MS2 run on marcasite-type OsSb2 finished: calculated smallest valence-to-conduction band gap at the same k-point = 0.794 eV
HSE06@PBE run on WMoSTe3 (Cm), sheet, 1 layer finished: calculated smallest valence-to-conduction band gap at the same k-point = 1.673 eV
DFT (LDA) run on Bi2O2S (I4/mmm, No. 139), (100) surface plane, 7.6 Å film finished: calculated smallest valence-to-conduction band gap at the same k-point = 1.577 eV
PBE0 run on AlInMgO4 (R3m, No. 160), (11-20) surface plane, 5.0 Å film finished: calculated smallest valence-to-conduction band gap at the same k-point = 3.832 eV